First-principles data

DD-PBE0 on HSE06 geometries gives a complex of an interstitial H atom and a vacancy on the O sublattice in sapphire (Al2O3) (charge 0, spin 1/2, about C1 symmetry, nucleus: Al with 5 O at 1.85 to 2.07 Å, 2.72 Å from the atom with the most spin) (remark: this charge is never the stable one) a ²⁷Al quadrupolar coupling constant of 4.58 MHz and an atomic spin population (Voronoi partitioning) of 0.150 electrons.